First-principles data

[GGA-PBE] SnGeO2 (Cmc21): hole conductivity effective mass (directional harmonic mean) = 0.993 m₀